[HSE06] a regular O atom (as a self-trapping site) near the interface of amorphous HfO2 on amorphous SiO2, 1.1 Å into the amorphous HfO2 from interface 1, at a site bonded to 2 Hf (remark: one site in one model; a metastable level; the glass itself may hold the carrier; this method missed its lab check; includes rebonding): E − E_V of amorphous HfO2 for the vertical +2 → +1 transition = 4.95 eV, energy gained by relaxing the defect in charge state +1 from the geometry of charge state +2 = 4.38 eV, ΔQ between the relaxed geometries of charge states +2 and +1 = 7.9 amu^½ Å